Computed values

Cl₆K₂U (I4/mmm)
functional: r²SCAN+rVV10
mass per unit volume: 3.05 g cm⁻³
atomisation energy per atom: 4.01 eV atom⁻¹

Ag₂BS₄Y (I4̄2m)
functional: DFT-r2SCAN
mass per unit volume: 4.89 g cm⁻³
E_hull (compound itself excluded from the hull): 86 meV per atom
atomisation energy per atom: 4.37 eV atom⁻¹

Cr₂O₁₂Sr₃W₂ (R3̄m)
functional: DFT-r2SCAN
mass per unit volume: 6.59 g cm⁻³
atomisation energy per atom: 6.03 eV atom⁻¹

EuLi₅S₄ (R3̄m)
functional: DFT-r2SCAN
mass per unit volume: 2.81 g cm⁻³
E_hull (compound itself excluded from the hull): 78 meV per atom
atomisation energy per atom: 3.76 eV atom⁻¹
density of states at the Fermi energy: 0.18 per eV per atom

K3Na2Se4I (R-3m)
functional: r²SCAN+rVV10
mass per unit volume: 3.11 g cm⁻³
atomisation energy per atom: 2.89 eV atom⁻¹

KI7O18 (P3)
functional: r²SCAN+rVV10
mass per unit volume: 5.02 g cm⁻³
E_hull (compound itself excluded from the hull): 44 meV per atom
atomisation energy per atom: 2.80 eV atom⁻¹

BaCuO₂ (barium cuprate) (Pnma)
functional: DFT-PBEsol
mass per unit volume: 6.16 g cm⁻³

Gd4N2S3 (C2/m)
functional: DFT-r2SCAN
mass per unit volume: 6.34 g cm⁻³
E_hull (compound itself excluded from the hull): -30 meV per atom
atomisation energy per atom: 6.00 eV atom⁻¹

InKO₆Ti₂ (Pmc2₁)
functional: r²SCAN+U
mass per unit volume: 5.07 g cm⁻³
E_hull (compound itself excluded from the hull): 108 meV per atom

TeO2 (P212121)
functional: r²SCAN+D4
mass per unit volume: 5.75 g cm⁻³
E_hull (compound itself excluded from the hull): -60 meV per atom
measured: TeO2 (paratellurite, P41212): density = 6 g/cm³ (293 K)

ClO₄TaTh (C2/m)
functional: DFT-r2SCAN
mass per unit volume: 6.39 g cm⁻³
E_hull (compound itself excluded from the hull): 72 meV per atom
atomisation energy per atom: 7.06 eV atom⁻¹

BaMnSb₂ (Imm2)
functional: DFT-r2SCAN
mass per unit volume: 5.79 g cm⁻³
E_hull (compound itself excluded from the hull): -22 meV per atom
atomisation energy per atom: 3.41 eV atom⁻¹

Bi₂CoMnO₆ (P2₁/c)
functional: r²SCAN+U
mass per unit volume: 8.82 g cm⁻³
E_hull (compound itself excluded from the hull): 29 meV per atom

GdLiSe₂ (R3̄m)
functional: DFT-r2SCAN
mass per unit volume: 5.64 g cm⁻³
E_hull (compound itself excluded from the hull): -45 meV per atom
atomisation energy per atom: 4.58 eV atom⁻¹

Cs₂ZrF₆ (cesium hexafluorozirconate) (P3̄m1)
functional: DFT-r2SCAN
mass per unit volume: 4.43 g cm⁻³
E_hull (compound itself excluded from the hull): -52 meV per atom
atomisation energy per atom: 5.06 eV atom⁻¹

ZrTi3N5 (Cm)
functional: DFT-r2SCAN
mass per unit volume: 4.84 g cm⁻³
atomisation energy per atom: 6.55 eV atom⁻¹
density of states at the Fermi energy: 0.318 per eV per atom